First-principles data

[r2SCAN+SOC] AlRh7 in Fm-3m, cubic, Pd replacing Rh (Pd_Rh) (next to 2 Al and 10 Rh), 1 in 28: substitution energy = 0.2 eV
[DFT-PBEsol] GaAl2As3 in Cmc21, (110) surface, 12.0 Å film: ionization potential = 5.3 eV
[HSE06+D3(BJ)] SnVZrSe6 in Cm, monoclinic (remark: doubtful: it includes the strain energy of another functional's geometry): formation energy = -0.9 eV per atom
[revTPSS] Ir3Mo in P6_3/mmc, hexagonal: density of states within about 0.4 eV of the Fermi level = 0.645 states/eV per atom